Simulation summary

| Formula | Symmetry | Theory | Result |
|---|---|---|---|
| tetragonal ordered Hf0.5Zr0.5C | P4/mmm | DFT-r2SCAN | interband ε_2 at 0.5 eV 29; interband ε_2 at 0.75 eV 31; interband ε_2 at 1 eV 25; interband ε_2 at 1.25 eV 20; interband ε_2 at 1.5 eV 17; interband ε_2 at 2 eV 15 |
| MoCrCo2 | P4/mmm | DFT-r2SCAN | interband ε_2 at 3 eV 28; interband ε_2 at 5 eV 7.9 |
| tetragonal ScZnGa5 | P4/mmm | DFT-r2SCAN | interband ε_2 at 0.5 eV 102; interband ε_2 at 0.75 eV 76; interband ε_2 at 1 eV 52; interband ε_2 at 1.25 eV 52; interband ε_2 at 1.5 eV 43; interband ε_2 at 2 eV 27 |
| tetragonal La5Mg4Ag4 | I4/m | DFT-r2SCAN | interband ε_2 at 3 eV 7.9; interband ε_2 at 5 eV 3.8 |
| hexagonal Mg10Zn3Ga3 | P-62m | DFT-r2SCAN | interband ε_2 at 3 eV 6.8; interband ε_2 at 5 eV 1.7 |
| LaCu3Ga2 | Cmmm | DFT-r2SCAN | interband ε_2 at 0.5 eV 46; interband ε_2 at 0.75 eV 38; interband ε_2 at 1 eV 24; interband ε_2 at 1.25 eV 22; interband ε_2 at 1.5 eV 22; interband ε_2 at 2 eV 19 |
| cubic Cr4RuPd | F-43m | DFT-r2SCAN | interband ε_2 at 3 eV 26; interband ε_2 at 5 eV 9.0 |
| orthorhombic La2Al3 | Fdd2 | DFT-r2SCAN | interband ε_2 at 3 eV 11; interband ε_2 at 5 eV 8.1 |
| rhombohedral ZnZr4S8 | R-3m | DFT-r2SCAN | interband ε_2 at 3 eV 6.7; interband ε_2 at 5 eV 6.4 |
| tetragonal LiHfPd6 | P4/mmm | DFT-r2SCAN | interband ε_2 at 0.5 eV 63; interband ε_2 at 0.75 eV 32; interband ε_2 at 1 eV 21; interband ε_2 at 1.25 eV 16; interband ε_2 at 1.5 eV 20; interband ε_2 at 2 eV 20 |
| Ca2Pd4GaAs3 | P-4m2 | DFT-r2SCAN | interband ε_2 at 3 eV 5.1; interband ε_2 at 5 eV 6.3 |
| rhombohedral CrMnFeAl | R3m | DFT-r2SCAN | interband ε_2 at 0.5 eV 67; interband ε_2 at 0.75 eV 54; interband ε_2 at 1 eV 39; interband ε_2 at 1.25 eV 34; interband ε_2 at 1.5 eV 28; interband ε_2 at 2 eV 26 |
| trigonal Ca3Pt2Zn2P4 | P-3m1 | DFT-r2SCAN | interband ε_2 at 0.5 eV 0.70; interband ε_2 at 0.75 eV 0.51; interband ε_2 at 1 eV 1.6; interband ε_2 at 1.25 eV 9.5; interband ε_2 at 1.5 eV 12; interband ε_2 at 2 eV 5.5 |
| tetragonal Ta5Zn | P4/mmm | DFT-r2SCAN | interband ε_2 at 0.5 eV 77; interband ε_2 at 0.75 eV 57; interband ε_2 at 1 eV 45; interband ε_2 at 1.25 eV 30; interband ε_2 at 1.5 eV 25; interband ε_2 at 2 eV 20 |
| orthorhombic ordered Cu3In0.5Ga0.5 | Pmm2 | DFT-r2SCAN | interband ε_2 at 0.5 eV 77; interband ε_2 at 0.75 eV 28; interband ε_2 at 1 eV 13; interband ε_2 at 1.25 eV 7.1; interband ε_2 at 1.5 eV 6.7; interband ε_2 at 2 eV 3.0 |
| tetragonal Sr2Pd4Ge3As | P-4m2 | DFT-r2SCAN | interband ε_2 at 0.5 eV 58; interband ε_2 at 0.75 eV 49; interband ε_2 at 1 eV 38; interband ε_2 at 1.25 eV 26; interband ε_2 at 1.5 eV 20; interband ε_2 at 2 eV 10 |
| cubic Cs4Au3 | I-43d | DFT-r2SCAN | interband ε_2 at 3 eV 0.73; interband ε_2 at 5 eV 5.1 |
| tetragonal Ru3AlGe2 | P4/mmm | DFT-r2SCAN | interband ε_2 at 3 eV 16; interband ε_2 at 5 eV 7.0 |
| Ag3Ga2Al | Pmmn | DFT-r2SCAN | interband ε_2 at 3 eV 13; interband ε_2 at 5 eV 3.2 |
| monoclinic CuRh2Se4 | C2/m | DFT-r2SCAN | interband ε_2 at 0.5 eV 17; interband ε_2 at 0.75 eV 28; interband ε_2 at 1 eV 25; interband ε_2 at 1.25 eV 23; interband ε_2 at 1.5 eV 20; interband ε_2 at 2 eV 21 |
| monoclinic Ni3AlSi | C2/m | DFT-r2SCAN | interband ε_2 at 3 eV 10; interband ε_2 at 5 eV 9.2 |
| rhombohedral SbAsP2 | R3m | r2SCAN+rVV10 | interband ε_2 at 3 eV 23; interband ε_2 at 5 eV 9.5 |
| tetragonal La5Cu4P4O4Cl2 | I4/mmm | DFT-r2SCAN | interband ε_2 at 3 eV 8.5; interband ε_2 at 5 eV 4.0 |
| Ta2IrPd | P4/mmm | DFT-r2SCAN | interband ε_2 at 0.5 eV 40; interband ε_2 at 0.75 eV 29; interband ε_2 at 1 eV 25; interband ε_2 at 1.25 eV 28; interband ε_2 at 1.5 eV 33; interband ε_2 at 2 eV 22 |